F₄MgSn (#2) by DFT-r2SCAN => formation enthalpy -3.09 eV atom⁻¹
Ag₃In (#139) by DFT-r2SCAN => formation enthalpy -0.04 eV atom⁻¹
La₈Rh₃Ru₂ (#12) by DFT-r2SCAN => formation enthalpy -0.49 eV atom⁻¹
CaHf₂N₃ (#194) by DFT-r2SCAN => formation enthalpy -1.84 eV atom⁻¹
Cu₂PdSn₄ (#166) by DFT-r2SCAN => formation enthalpy -0.10 eV atom⁻¹
Ge₆Ti₂V (#21) by DFT-r2SCAN => formation enthalpy -0.30 eV atom⁻¹
Ag₂MgSc (#123) by DFT-r2SCAN => formation enthalpy -0.24 eV atom⁻¹
MnN (#59) by DFT-r2SCAN => formation enthalpy -0.41 eV atom⁻¹
TmHI2 (R3m) by r2SCAN+rVV10 => formation enthalpy -1.36 eV atom⁻¹
NH₄La(C₂O₄)(SO₄)·H₂O (#14) by r2SCAN+rVV10 => formation enthalpy -1.51 eV atom⁻¹
CoCrInS₃ (#11) by DFT-r2SCAN => formation enthalpy -0.63 eV atom⁻¹
Li₂NpS₆Zr₂ (#12) by DFT-r2SCAN => formation enthalpy -1.81 eV atom⁻¹
MoRh₅Ti₆ (#65) by DFT-r2SCAN => formation enthalpy -0.75 eV atom⁻¹
MgIrCuAl (F-43m) by DFT-r2SCAN => formation enthalpy -0.49 eV atom⁻¹
Y2CoRh (P4/mmm) by DFT-r2SCAN => formation enthalpy -0.50 eV atom⁻¹
BaLaMg₁₀ (#47) by DFT-r2SCAN => formation enthalpy -0.08 eV atom⁻¹
Cr₅N₄Ta₃ (#99) by DFT-r2SCAN => formation enthalpy -0.75 eV atom⁻¹
Ba₃Cd₂Sb₄ (#12) by r2SCAN+rVV10 => formation enthalpy -0.96 eV atom⁻¹
HKO₄RaSi (#4) by DFT-r2SCAN => formation enthalpy -2.52 eV atom⁻¹
Ba₄Cu₃O₉Sn (#223) by r2SCAN+U => formation enthalpy -2.07 eV atom⁻¹
CsCl-type BiTh by r2SCAN+rVV10 => formation enthalpy -0.68 eV atom⁻¹
ScMn6AlGe5 (P-6m2) by DFT-r2SCAN => formation enthalpy -0.29 eV atom⁻¹
HfPtSb (#62) by DFT-r2SCAN => formation enthalpy -0.70 eV atom⁻¹
Ce3InC (Pm-3m) by DFT-r2SCAN => formation enthalpy -0.48 eV atom⁻¹